Calculated properties

MgSc7 [P-6m2] | r2SCAN+rVV10 | mixing energy relative to Sc and Mg in the P63/mmc structure 28.30 meV per atom